Simulation summary

Within LDA, a (10-10) film of CdTe (about 12 Å thick, with S for the outermost Te) is found to have an electron affinity of 4.82 eV. A (110) slab of ordered Ge0.5Si0.5O2 (No. 109) (6.5 Å film) was studied in HSE06@PBE, where its electron affinity equals 5.14 eV.